We ran r²SCAN on a substitutional Ni impurity at the Co site (Ni$_{Co}$) in B$_2$CoO$_6$Tl (R$\bar{3}$) (1/4 substitution) and found that its ⟨d$_{NN}$⟩ (dopant site, 6-fold coordination) is 1.979 angstrom.
We ran r²SCAN on Nb substituting for In in delafossite CuInO2 (R-3m) (14.3% Nb) (remark: doubtful: two programs disagree under PBEsol) and found that its ⟨d$_{NN}$⟩ (dopant site, 6-fold coordination) is 2.082 angstrom.
When a substitutional Au impurity at the Ag site (Au$_{Ag}$) in AgInP$_2$Se$_6$ (P$\bar{3}$1c) (1/4 substitution) is calculated with r2SCAN+D3(BJ) (remark: doubtful: the result may have an error that comes from the set-up or the analysis), the ⟨d$_{NN}$⟩ (dopant site, 6-fold coordination) is 2.876 angstrom.
We ran r²SCAN on Cu substituting for Sn (site 1 of 2) in CdSn3Te4 (P4/mmm) (1 in 12) (remark: doubtful: a label or description may not fit the structure that was computed) and found that its ⟨d$_{NN}$⟩ (dopant site, 6-fold coordination) is 3.039 angstrom.
We ran r²SCAN on a substitutional In impurity at the Pb site (In$_{Pb}$) (6-fold site) in Pb$_2$STe (Pmc2$_1$) (1/16 substitution) (remark: doubtful: the result may have an error that comes from the set-up or the analysis) and found that its ⟨d$_{NN}$⟩ (dopant site, 6-fold coordination) is 3.203 angstrom.
We ran r²SCAN on As substituting for N (site 1 of 2) in β-Cr2N (P-31m) (16.7% As) and found that its ⟨d$_{NN}$⟩ (dopant site, 6-fold coordination) is 2.436 angstrom and its lattice volume change on a per-atom basis is 6.403 %.
We ran HSE06 on a substitutional Ru impurity at the Pb site (Ru$_{Pb}$) (site 2 of 2) in trilead tetraoxide (Pbam) (1/12 substitution) (remark: doubtful: the result may have an error that comes from the set-up or the analysis) and found that its ⟨d$_{NN}$⟩ (dopant site, 6-fold coordination) is 2.359 angstrom.
We ran r²SCAN on W substituting for Sc (next to 3 As, 2 S and 1 Sb) in Sc6SbAs3S2 (P-1) (1 in 18) (remark: doubtful: the result may have an error that comes from the set-up or the analysis) and found that its ⟨d$_{NN}$⟩ (dopant site, 6-fold coordination) is 2.722 angstrom.
We ran r²SCAN on a substitutional F impurity at the C site (F$_{C}$) (6-fold site) in rhombohedral tetraaluminium tricarbide (1/21 substitution) (remark: doubtful: a label or description may not fit the structure that was computed) and found that its ⟨d$_{NN}$⟩ (dopant site, 6-fold coordination) is 2.358 angstrom.
We ran r²SCAN on a substitutional Pd impurity at the Ni site (Pd$_{Ni}$) in wolframite-type nickel(II) molybdate (1/4 substitution) (remark: doubtful: a missing or small moment may come from starting with too little spin, or none) and found that its ⟨d$_{NN}$⟩ (dopant site, 6-fold coordination) is 2.105 angstrom.